DFT results

According to r²SCAN, SnW4V4 (Imm2, orthorhombic) (at 4 gigapascals) has a density of states within about 0.2 eV of the Fermi energy of 0.918 states/eV per atom.
According to r²SCAN, PdIr4Ta5 (P4/mmm, tetragonal) has a heat of formation of -0.6 eV per atom.
According to PBEsol+DMFT, Ni4Nb (R-3m, rhombohedral) has a largest lasting magnetic moment of any d shell in the paramagnetic regime of 0.331 μB, a maximum equal-time d-shell moment of 1.722 μB and a quasiparticle mass enhancement of 2.167.
According to r2SCAN+rVV10, WMo3O12 (Cm, monoclinic) (+3% equibiaxial strain in (001)) (remark: doubtful) has an effective mass of electrons of 1.39 m₀.